DFT results

DSH+SOC predicts that monoclinic C<sub>4</sub>H<sub>4</sub>Cl<sub>2</sub>HgN<sub>2</sub>O (P2<sub>1</sub>/c) has a calculated band gap of 5.7 eV. vdW-DF-cx predicts that trigonal Mg<sub>3</sub>Pd<sub>4</sub>Sn<sub>2</sub> (P-3m1) has a calculated band gap of 0.0 eV. vdW-DF2 gives trigonal Mo<sub>3</sub>S<sub>6</sub>Te<sub>2</sub>Ti (P3m1) a calculated band gap of 0.0 eV. AM05 gives orthorhombic AlCo<sub>3</sub>Rh<sub>3</sub>Ta (Amm2) (+1.5% shear strain between [001] and [010]) a calculated band gap of 0.0 eV. HSEsol predicts that rhombohedral Pd<sub>2</sub>Se<sub>3</sub> (R-3m) (at 3 GPa) has a calculated band gap of 0.0 eV. MS-B86bl predicts that tetragonal InNi<sub>8</sub> (I4/mmm) (spins alternating (001) planes) has a calculated band gap of 0.0 eV. PBEsol+DMFT gives hexagonal Al<sub>3</sub>CoY<sub>3</sub>Zn<sub>2</sub> (P-62m) a calculated band gap of 0.0 eV. r²SCAN gives tetragonal HgMn<sub>4</sub>O<sub>5</sub> (I4/m) (no spin) a calculated band gap of 0.0 eV.